First-principles data

Within AM05, the (110) surface of CoPt4Ni (P4/mmm) (5.7 Å film) is found to have a total magnetic moment per atom of 0.62 μB per atom.